DFT results

At the DFT (r2SCAN) level, B2Ga5GdGe6H8Na8O24 (P-4, #81) (remark: the magnetic order is undecided) shows a magnetic moment per atom of 0.13 μ_B/atom.
At the r2SCAN+rVV10 level, SbScSe4Tl2 (R-3m, #166) shows a magnetic moment per atom of 0.00 μ_B/atom.
According to DFT (r2SCAN), LaCu6Ti8O24 (Pm-3) (remark: the magnetic order is undecided) has a magnetic moment per atom of 0.03 μ_B/atom.
According to DFT (r2SCAN), Ni18Ge7Si2 (P-6m2) has a magnetic moment per atom of 0.00 μ_B/atom.